First-principles data

At the DFT-PBEsol level, cadmium incorporated on the indium sublattice (Cd_In) in a sheet of ordered In0.5Ga0.5Se (dopant: Cd, 25%) (remark: doubtful: the moment doesn't fit the electron count, so bands are partly filled on this k-mesh) shows a calculated largest gap near EF of 1.023 eV and a calculated energy gap between occupied and unoccupied states of 0.000 eV.